Calculations on monoclinic Al₅As₄InP₂ (space group Pm) with r²SCAN yield an a-axis lattice constant of 6.954 Å, a unit-cell edge length b of 4.012 Å and a c-axis lattice parameter of 9.852 Å.